| crystal | space group | functional | result |
|---|---|---|---|
| monoclinic KSrCoF6 | Cm | r²SCAN+U | density ρ 4.19 g/cm³; E_hull (compound itself excluded from the hull) 46 meV/atom |
| trigonal Mn2Co2RhAs | P-3m1 | DFT-r2SCAN | density ρ 8.95 g/cm³; cohesive energy (E_coh) 4.29 eV per atom; electronic density of states at the Fermi level N(E_F) 0.29 per eV per atom |
| orthorhombic MoAlSi | Fdd2 | DFT-r2SCAN | density ρ 5.90 g/cm³; E_hull (compound itself excluded from the hull) 27 meV/atom; electronic density of states at the Fermi level N(E_F) 0.54 per eV per atom |
| Li2Mn4Au3 | Amm2 | DFT-r2SCAN | density ρ 9.76 g/cm³; cohesive energy (E_coh) 3.26 eV per atom; electronic density of states at the Fermi level N(E_F) 0.277 per eV per atom |
| orthorhombic Np3Ir2Ga9 | Immm | DFT-r2SCAN | density ρ 11.26 g/cm³; E_hull (compound itself excluded from the hull) 27 meV/atom; cohesive energy (E_coh) 4.35 eV per atom; electronic density of states at the Fermi level N(E_F) 0.29 per eV per atom |
| orthorhombic MoBr2Cl | Pmmn | r²SCAN+rVV10 | density ρ 4.42 g/cm³; cohesive energy (E_coh) 3.50 eV per atom |
| Ra3Ba5Pb4 | Pm | r²SCAN+rVV10 | density ρ 6.65 g/cm³; E_hull (compound itself excluded from the hull) 1 meV/atom; cohesive energy (E_coh) 3.09 eV per atom |
| CuAu-type NiPt | - | DFT-PBE | density ρ 15.71 g/cm³; E_hull (compound itself excluded from the hull) -27 meV/atom; cohesive energy (E_coh) 5.24 eV per atom; electronic density of states at the Fermi level N(E_F) 1.47 per eV per atom |